When SnTe (Fm-3m) is measured, the cohesive energy is 2.94 eV per atom (heats of formation). When SnTe (cubic, Fm-3m) is measured, the density is 6.45 g/cm³. With r2SCAN+rVV10, we obtain for CsCl-type tin telluride a ρ of 7.14 g/cm^3, a decomposition energy ΔEd (compound minus competing phases) of 286 meV atom⁻¹, a crystal binding energy relative to isolated atoms of 2.98 eV/atom and a DOS at EF of 0.70 per eV per atom.
Calculations on AlNaTe2 (I-42d, #122) with DFT (r2SCAN) yield a ρ of 3.74 g/cm^3, a decomposition energy ΔEd (compound minus competing phases) of -6 meV atom⁻¹ and a crystal binding energy relative to isolated atoms of 3.14 eV/atom.